According to r2SCAN, an O vacancy defect next to Mg at the Zn position in wurtzite ZnO (μ_tot(q = +2) = 0 μB, μ_tot(q = +1) = 1 μB) (remark: one charge is never the lowest (negative U); the pair isn't bound at some charges; such barriers missed their lab check, and real ones can be far lower) has a classical capture barrier from the configuration-coordinate curves (hole capture at charge +1) of 0.00 eV. At the DD-r2SCAN level, a B antisite on the N site in zinc blende BN (μ_tot(q = +2) = 0 μB, μ_tot(q = +1) = 1 μB) (remark: a lower electronic state was found; the spin is unsure; such barriers missed their lab check, and real ones can be far lower) shows a classical capture barrier from the configuration-coordinate curves (hole capture at charge +1) of 0.01 eV and a Marcus capture barrier (hole capture at charge +1) of 0.02 eV. At the HSE06 level, a Ga vacancy defect next to Be at the Ga position in wurtzite GaN (μ_tot(q = 0) = 2 μB, μ_tot(q = -1) = 3 μB) (remark: the same atoms are lower as another defect; may be a broken-symmetry spin state; the spin is unsure; the carrier changes its orbital on the way; from an extrapolated curve; such barriers missed their lab check, and real ones can be far lower) shows a classical capture barrier from the configuration-coordinate curves (hole capture at charge -1) of 0.10 eV. At the DD-r2SCAN level, an O vacancy defect next to C at the Si position in α-quartz SiO2 (overall spin moment 0 μB when the defect charge is -2, 1 μB when it is -3, metastable arrangement when it is -2) (remark: it has rearranged away from the named sites; an unsure charge correction; one vibration describes it poorly; such barriers missed their lab check, and real ones can be far lower) shows a classical capture barrier from the configuration-coordinate curves (electron capture at charge -2) of 1.10 eV. According to HISS, Lu on Hf's site next to Lu on Hf's site in monoclinic HfO2 (P21/c) (net spin 0 μB at charge 0 and 1 μB at charge -1, in a metastable form at charge -1) (remark: one charge is never the lowest (negative U); the carrier changes its orbital on the way; one vibration describes it poorly; the host also self-traps holes; such barriers missed their lab check, and real ones can be far lower) has a classical capture barrier from the configuration-coordinate curves (hole capture at charge -1) of 0.93 eV. According to r2SCAN, C at the O position in hexagonal La2O3 (overall spin moment 1 μB when the defect charge is +3, 2 μB when it is +2, metastable arrangement when it is +3) (remark: one charge is never the lowest (negative U); the host also self-traps holes; from an extrapolated curve; such barriers missed their lab check, and real ones can be far lower) has a classical capture barrier from the configuration-coordinate curves (hole capture at charge +2) of 0.01 eV. At the HISS level, Co at the Ti position in anatase (TiO2) (μ_tot(q = +1) = 2 μB, μ_tot(q = 0) = 1 μB) (remark: the same atoms are lower as another defect; a lower electronic state was found; the host also self-traps holes; such barriers missed their lab check, and real ones can be far lower) shows a classical capture barrier from the configuration-coordinate curves (hole capture at charge 0) of 0.00 eV and a Marcus capture barrier (hole capture at charge 0) of 0.00 eV. According to HSE06, Te on O's site in bixbyite In2O3 (Ia-3) (net spin 1 μB at charge +3 and 0 μB at charge +2, in a metastable form at charge +2) (remark: it has rearranged away from the named sites; one charge is never the lowest (negative U); the host also self-traps holes; such barriers missed their lab check, and real ones can be far lower) has a classical capture barrier from the configuration-coordinate curves (hole capture at charge +2) of 0.12 eV. At the DD-r2SCAN level, the Si self-interstitial next to a Sb substitutional in diamond cubic Si (overall spin moment 0 μB when the defect charge is +1, 1 μB when it is 0, metastable arrangement when it is +1) (remark: it has rearranged away from the named sites; such barriers missed their lab check, and real ones can be far lower) shows a classical capture barrier from the configuration-coordinate curves (hole capture at charge 0) of 0.07 eV and a Marcus capture barrier (hole capture at charge 0) of 0.05 eV. At the HSE06 level, a Ge vacancy defect next to P at the Si position in zinc blende SiGe (#216) (chemically ordered alloy, total spin moment of 0 μ_B in the -1 charge state and 1 μ_B in the -2 charge state) (remark: the same atoms are lower as another defect; from an extrapolated curve; such barriers missed their lab check, and real ones can be far lower) shows a classical capture barrier from the configuration-coordinate curves (hole capture at charge -2) of 0.86 eV. According to r2SCAN, Al at the Sn position in rutile SnO2 (#136) (μ_tot(q = 0) = 1 μB, μ_tot(q = -1) = 0 μB) (remark: such barriers missed their lab check, and real ones can be far lower) has a classical capture barrier from the configuration-coordinate curves (electron capture at charge 0) of 0.63 eV. At the HSE06 level, Cd at the Zr position in monoclinic ZrO2 (#14) (μ_tot(q = 0) = 0 μB, μ_tot(q = -1) = 1 μB) (remark: a lower electronic state was found; one charge is never the lowest (negative U); one vibration describes it poorly; the host also self-traps holes; such barriers missed their lab check, and real ones can be far lower) shows a classical capture barrier from the configuration-coordinate curves (hole capture at charge -1) of 0.25 eV. At the DD-r2SCAN level, Rh on Ga's site in zinc-blende GaAs (F-43m) (net spin 1 μB at charge +1 and 2 μB at charge 0) (remark: the spin is unsure; from an extrapolated curve; such barriers missed their lab check, and real ones can be far lower) shows a classical capture barrier from the configuration-coordinate curves (electron capture at charge +1) of 1.15 eV and a classical capture barrier from the configuration-coordinate curves (hole capture at charge 0) of 0.19 eV. According to HISS, a S substitutional next to an Al substitutional in diamond-cubic Ge (#227) (μ_tot(q = 0) = 1 μB, μ_tot(q = -1) = 0 μB) (remark: it has rearranged away from the named sites; one vibration describes it poorly; such barriers missed their lab check, and real ones can be far lower) has a classical capture barrier from the configuration-coordinate curves (electron capture at charge 0) of 0.04 eV, a Marcus capture barrier (electron capture at charge 0) of 0.04 eV and a Marcus capture barrier (hole capture at charge -1) of 0.07 eV. At the DD-r2SCAN level, N on O's site in HfZrO4 (Pc) (on the O site with 2 Hf + 1 Zr neighbours at a mean 2.11 Å, net spin 1 μB at charge +2 and 0 μB at charge +1, in a metastable form at charge +1) (remark: such barriers missed their lab check, and real ones can be far lower) shows a classical capture barrier from the configuration-coordinate curves (electron capture at charge +2) of 1.56 eV and a Marcus capture barrier (electron capture at charge +2) of 1.21 eV. At the r2SCAN level, the C self-interstitial in diamond (C) (μ_tot(q = 0) = 0 μB, μ_tot(q = -1) = 1 μB) (remark: the spin is unsure; may be a broken-symmetry spin state; such barriers missed their lab check, and real ones can be far lower) shows a classical capture barrier from the configuration-coordinate curves (electron capture at charge 0) of 2.16 eV and a Marcus capture barrier (electron capture at charge 0) of 1.60 eV. According to DD-r2SCAN, Au at the Ge position in argutite (GeO2) (μ_tot(q = 0) = 1 μB, μ_tot(q = -1) = 2 μB) (remark: such barriers missed their lab check, and real ones can be far lower) has a classical capture barrier from the configuration-coordinate curves (electron capture at charge 0) of 0.08 eV, a Marcus capture barrier (electron capture at charge 0) of 0.10 eV and a Marcus capture barrier (hole capture at charge -1) of 0.69 eV. At the HISS level, Be at the Ga position in beta-Ga2O3 (#12) (Ga site surrounded by 4 O atoms averaging 1.84 Å away, m_tot(q = 0) = 1 μB, m_tot(q = -1) = 0 μB) (remark: such barriers missed their lab check, and real ones can be far lower) shows a classical capture barrier from the configuration-coordinate curves (electron capture at charge 0) of 0.54 eV and a Marcus capture barrier (electron capture at charge 0) of 0.44 eV. According to HSE06, N at the O position in bixbyite Sc2O3 (μ_tot(q = 0) = 1 μB, μ_tot(q = -1) = 0 μB) (remark: from an extrapolated curve; such barriers missed their lab check, and real ones can be far lower) has a classical capture barrier from the configuration-coordinate curves (hole capture at charge -1) of 0.31 eV. According to DD-r2SCAN, C at the O position in MgO (#225) (μ_tot(q = -1) = 1 μB, μ_tot(q = -2) = 0 μB) (remark: such barriers missed their lab check, and real ones can be far lower) has a classical capture barrier from the configuration-coordinate curves (electron capture at charge -1) of 0.32 eV. According to HISS, Fe at the Hf position in HfSiO4 (#141) (overall spin moment 7 μB when the defect charge is +1, 6 μB when it is 0, metastable arrangement when it is +1) (remark: the spin is unsure; from an extrapolated curve; such barriers missed their lab check, and real ones can be far lower) has a classical capture barrier from the configuration-coordinate curves (hole capture at charge 0) of 0.07 eV and a Marcus capture barrier (hole capture at charge 0) of 0.08 eV. According to DD-r2SCAN, Zn at the Si position in zinc blende SiC (μ_tot(q = -1) = 1 μB, μ_tot(q = -2) = 0 μB) (remark: such barriers missed their lab check, and real ones can be far lower) has a classical capture barrier from the configuration-coordinate curves (electron capture at charge -1) of 0.22 eV, a Marcus capture barrier (electron capture at charge -1) of 0.32 eV and a Marcus capture barrier (hole capture at charge -2) of 0.77 eV. According to r2SCAN, Sc at the Y position in bixbyite Y2O3 (Y site surrounded by 6 O atoms averaging 2.28 Å away, m_tot(q = 0) = 0 μB, m_tot(q = -1) = 1 μB) (remark: the host also self-traps holes; such barriers missed their lab check, and real ones can be far lower) has a classical capture barrier from the configuration-coordinate curves (hole capture at charge -1) of 2.46 eV. According to DD-r2SCAN, a F vacancy defect in fluorite CaF2 (μ_tot(q = 0) = 1 μB, μ_tot(q = -1) = 0 μB) (remark: such barriers missed their lab check, and real ones can be far lower) has a classical capture barrier from the configuration-coordinate curves (electron capture at charge 0) of 0.04 eV and a Marcus capture barrier (electron capture at charge 0) of 0.03 eV. According to DD-r2SCAN, a Si antisite on the N site next to Al at the Si position in β-Si3N4 (N site, CN = 3 (Si), d_avg = 1.74 Å, M = 0 μB (q = 0), 1 μB (q = -1), metastable at q = 0) (remark: a lower electronic state was found; one charge is never the lowest (negative U); the pair isn't bound at some charges; such barriers missed their lab check, and real ones can be far lower) has a classical capture barrier from the configuration-coordinate curves (electron capture at charge 0) of 1.35 eV, a Marcus capture barrier (electron capture at charge 0) of 0.91 eV and a Marcus capture barrier (hole capture at charge -1) of 0.90 eV. At the r2SCAN level, Cu at the Al position in alpha-Al2O3 (μ_tot(q = +1) = 1 μB, μ_tot(q = 0) = 2 μB) (remark: from an extrapolated curve; such barriers missed their lab check, and real ones can be far lower) shows a classical capture barrier from the configuration-coordinate curves (hole capture at charge 0) of 0.10 eV and a Marcus capture barrier (hole capture at charge 0) of 0.11 eV.